Calculated properties

SiO₂ (amorphous, surface OH: 4.1 nm⁻²), loss peak (mostly the bend of OH bonded to Hf and Si) in the infrared difference spectrum (after less before, reacting groups only, field normal to the surface, 20 cm-1 line width) of the step O-H* + O-HfI3* → (O)2HfI2* + HI (earlier: HfI4 binds at O-H and loses I as HI), 1.5 nm² per periodic cell; r²SCAN+rVV10 (remark: such values missed their lab check in r2SCAN+rVV10; one small patch, and a learned potential made the glass; the product may have lower forms); harmonic normal-mode frequency 1226 1/cm